First-principles data

harmonic transition-state theory on RPBE//rev-vdW-DF2 gives SiH$_{3}$F(a) → SiH$_{2}$F(a) + H(a) on Ti$_{5}$Si$_{3}$(0001)-Si/Ti (remark: the program warned about an electronic state; its magnetic state may differ from rev-vdW-DF2's; the saddle has no imaginary mode on a rigid slab; the barrier may be too low, as DFT didn't follow the whole path; it probably has a faster way to split; the saddle is mainly another motion than the bond's breaking) a base-10 logarithm of the per-site reverse rate constant in s⁻¹ at 300 °C and unit coverages of 0.0. ωB97M-V//ωB97X-D3(BJ) predicts that gaseous InMe(iBu)⁻ (anion of: isobutyl(methyl)indium) has a spin multiplicity of the lowest electronic state of 1. scalar-relativistic r2SCAN gives the chromium–iron neutral-atom pair in isolation (lowest electronic state identified) an ε$_{HOMO}$(R = 1.8 Å) of -3.48 eV and an ε$_{HOMO}$(R = 2 Å) of -3.47 eV. DFT (r2SCAN) predicts that an O atom (bonded to 2 Ga and 1 Zn at 1.83 to 1.97 Å) in InGaZnO$_{4}$ (amorphous, quench rate = 3 K/ps) (pristine structure from quench run 8) (remark: such values missed their lab check; a learned potential made the glass) has an oxygen-17 quadrupolar coupling C_Q of 4.47 MHz and a quadrupolar asymmetry parameter η$_{Q}$ of 0.47. DFT (r2SCAN) gives Cl at a vacancy trap on the Al sublattice of Al1 Mo3 in Pm$\bar{3}$n (Cl coordinated by 11 Mo, vacancy formation energy included, Cl from HCl releasing H$_{2}$, removed Al referenced to elemental Al) (remark: not checked against measurements) a dissolution energy neglecting zero-point vibrations of 5.55 eV and a dissolution energy including zero-point vibrational energy of 5.53 eV. RPBE predicts that Co1 Si2 in Fm$\bar{3}$m (fluorite structure, uniaxial tension along [210], all other stress components relaxed) (remark: past the first instability in r2SCAN) has a tensile Cauchy stress σ at a strain of 27.5% of 26.5 GPa, a tensile Cauchy stress σ at a strain of 30% of 27.3 GPa, a tensile Cauchy stress σ at a strain of 32.5% of 27.6 GPa, a tensile Cauchy stress σ at a strain of 35% of 27.4 GPa and a tensile Cauchy stress σ at a strain of 37.5% of 26.9 GPa. hybrid DFT (HSE06) gives the Sb$_{Al}$ defect in alpha-Al$_{2}$O$_{3}$ in R$\bar{3}$c (charge -3, spin 1/2, about C1 symmetry, nucleus: Al with 6 O at 1.86 to 2.06 Å, 2.75 Å from the atom with the most spin) (remark: this charge is never the stable one) a ²⁷Al C$_{Q}$ of 4.28 MHz, an electric field gradient asymmetry parameter of 0.36, a Voronoi spin population of the atom of 0.092 electrons, a net s-electron spin within the atom's projector augmented-wave sphere of 0.010 electrons, a net p-electron spin within the atom's projector augmented-wave sphere of 0.015 electrons and a d-orbital spin population in the atom's PAW sphere of 0.010 electrons. HISS predicts that an N vacancy near the interface of Si$_{3}$N$_{4}$ on the polar faces of Al$_{0.25}$Ga$_{0.75}$N (5.9 Å into the Al0.25Ga0.75N from interface 2, the N face, (000-1), of Al0.25Ga0.75N against Si3N4, total charge +2, reaction: H in the N vacancy → the vacancy + H on a nearby anion) (remark: one path at one site in one model; not checked against measurements) has a forward barrier height of 2.52 eV, a barrier height for the reverse reaction of 2.14 eV and an energy change of the reaction (products minus reactants) of 0.38 eV.